First-principles data

Task: estimate the r2SCAN result for an added oxygen atom in amorphous NbN (mean over cells, most stable site half filled in equilibrium with ideal triplet O2 gas) (remark: not checked against measurements; a most stable site has a host atom moved to another place, and a lower one may have been missed; a cell of the glass isn't fully settled; a learned potential made the glass).
Answer: log10 gas pressure (bar, 25 °C) -132.8, log10 gas pressure (bar, 100 °C) -104.3 and log10 gas pressure (bar, 400 °C) -53.8